vanadium on W's site beside O on Se's site in free-standing monolayer 2H-WSe2 / r2SCAN+rVV10 (remark: not checked against measurements) / complex binding energy (energy released on pairing) for neutral defects 0.14 eV